{"formula": "ordered Hf₂Fe₂IrRhAl₀.₅In₁.₅", "sg": "Fmm2", "xc": "HSE12s", "remark": "doubtful", "theoretical band gap [eV]": 0.93}